DFT results

With PET-OMat-S (machine-learned potential), we obtain for Mg3Y2Lu2Co2 (Pm) a ΔE relative to the P2/m configuration of -6.393 meV atom⁻¹.